Simulation summary

| Compound | Symmetry | Case | Method | Remark | Result |
|---|---|---|---|---|---|
| bixbyite indium(III) oxide | Ia-3 | nitrogen replacing oxygen complexed with titanium replacing indium, charge +3, spin 1/2, on the In site with 6 O at a mean 2.19 Å, about C1 symmetry, nucleus: O with 4 In at 2.11 to 2.27 Å, 3.41 Å from the atom with the most spin | DD-PBE0 on HSE06 geometries | - | isotropic ¹⁷O hyperfine coupling a -2.66 MHz; axial ¹⁷O hyperfine coupling b (A∥ = a + 2b) -2.38 MHz; quadrupole coupling eQVzz/h of ¹⁷O 1.96 MHz; net spin on the atom (in its Voronoi cell) 0.013 electrons |
| corundum (aluminum oxide) | - | chlorine replacing oxygen complexed with zirconium replacing aluminum, charge 0, spin 1, about C1 symmetry, nucleus: O with 3 Al at 1.82 to 1.95 Å and 1 Zr at 2.31 Å, 2.31 Å from the atom with the most spin | PBEsol on HSE06 geometries | the ground state is unsure | isotropic ¹⁷O hyperfine coupling a -10.3 MHz; axial ¹⁷O hyperfine coupling b (A∥ = a + 2b) -1.51 MHz; net spin on the atom (in its Voronoi cell) 0.041 electrons |